Computed values

Y7B [Pmmn, orthorhombic] was studied in r2SCAN (remark: the magnetic order is undecided), where its magnetization M equals 0.5 Bohr magnetons per atom.
Within r2SCAN, Ca3RhBi3 [Immm, orthorhombic] (remark: the magnetic order is undecided) is found to have a site magnetic moment (max.) of 0.49 Bohr magnetons, a μ_0M_s of 0.03 T, a magnitude of the spin polarization at the Fermi level of 18 % and an energy advantage of parallel spin alignment over the best alternative arrangement of 0.0 meV per magnetic atom.
MgSc3GeN5 [Cmc21, orthorhombic] was studied in r2SCAN, where its theoretical minimum direct energy gap equals 0.84 eV.
NiRh4Bi5 [P63/mmc, hexagonal] was studied in r2SCAN+rVV10, where its volume per atom equals 20 Å³ per atom.
W2Co3Be [P63/mmc, hexagonal] was studied in r2SCAN, where its density ρ equals 12.96 g/cm³, its E_hull (compound itself excluded from the hull) equals 78 meV per atom, its cohesive energy of the solid equals 5.65 eV/atom and its electronic density of states at the Fermi level N(EF) equals 0.95 per eV per atom.
Li2BaMn4N4 [I4/mmm, tetragonal] was studied in r2SCAN, where its formation enthalpy equals -0.6 eV/atom.
Within r2SCAN, the (100) facet of AgAlI4 [I-4, tetragonal] is found to have a surface energy σ of 0.1 J m-2.
Within HSE06, Cs2ZnSi [Cmcm, orthorhombic] is found to have a theoretical band gap of 1.0 eV.
CaFeIn [I4/mmm, tetragonal] was studied in r2SCAN (remark: the magnetic order is undecided), where its magnetization M equals 0.9 Bohr magnetons per atom.
Sc4Mg3Ag3 [P4mm, tetragonal] was studied in r2SCAN, where its volume per atom equals 21 Å³ per atom.
Within r2SCAN, PbSi6 [P-3m1, trigonal] is found to have a volume per atom of 22 Å³ per atom.
Within r2SCAN+U, CdCoMn2Ti2O8 [Imm2, orthorhombic] is found to have a magnetization M of 0.0 Bohr magnetons per atom.
Within r2SCAN+rVV10, CrNbRuSe6 [P-1, triclinic] is found to have a formation enthalpy of -0.7 eV/atom.
Within r2SCAN+rVV10, NiHfSe4 [P2] is found to have a magnetization M of 0.0 Bohr magnetons per atom.
Within derived from r2SCAN and from the RPA on formation and cohesion (on r2SCAN's orbitals), CuBe2GaTe4 [I-4] is found to have an abs(ΔEf(RPA) − ΔEf(DFT)) of 0.08 eV/atom.
Within r2SCAN+DMFT at 600 K with a fixed double counting, paramagnetic, Ta5NbC4 [C2/m, monoclinic] is found to have a band gap of the paramagnetic state from DMFT of 0.0 eV, a DFT+DMFT mass enhancement factor of 1.00, a highest DMFT-calculated instantaneous local moment along the quantization axis of 1.63 Bohr magnetons and a DMFT long-time local moment along one axis in the paramagnetic state, maximum over sites of 0.00 Bohr magnetons.
The (113) facet of Hf2Ni9Sn [P4/mmm, tetragonal] (treated as non-magnetic) was studied in PBEsol, where its work function φ equals 4.7 eV.
Mn3Ni14Be8Si3 [P4/nmm] was studied in r2SCAN, where its rigidity modulus equals 72 GPa and its modulus of elasticity in tension equals 192 GPa.
The (021) facet of LaMnThOsO7 [Imm2, orthorhombic] was studied in r2SCAN+U (remark: may be polar), where its surface energy σ equals 1.1 J m-2.
Ag3InGeO5 [P4/nmm] was studied in r2SCAN, where its theoretical band gap equals 0.0 eV.
V2OS3 [P21/m] was studied in r2SCAN+rVV10 (remark: the magnetic order is undecided), where its magnetization M equals 0.3 Bohr magnetons per atom.
NaSiBO4 [P63, hexagonal] was studied in evGW0, where its theoretical band gap equals 9.6 eV.
NbCr2P2 [P-3] was studied in r2SCAN, where its magnetization M equals 0.0 Bohr magnetons per atom.
Within r2SCAN, ZrCoNi4 [P63mc, hexagonal] is found to have a formation enthalpy of -0.3 eV/atom.